Calculated properties

Calculations on Sr2CoIrO6 (C2/m) with r2SCAN meta-GGA yield a ρ of 7.20 g cm⁻³, a signed distance to the hull of all other phases (positive above) of 4 meV/atom, a cohesive energy per atom of 5.21 eV per atom and a density of states at the Fermi level of 0.07 per eV per atom.
Calculations on Al$_2$Te$_5$ (C2/m, No. 12) with r²SCAN+rVV10 yield a cell volume per atom of 32.5 A^3/atom.
Calculations on KBaGdWO$_6$ (F$\bar{4}$3m, No. 216) with r²SCAN+rVV10 yield a bulk elastic modulus of 148 GPa.
Calculations on wurtzite MgS (P6$_3$mc, No. 186) with r²SCAN+rVV10 yield a net spin moment of 0.00 μB per atom.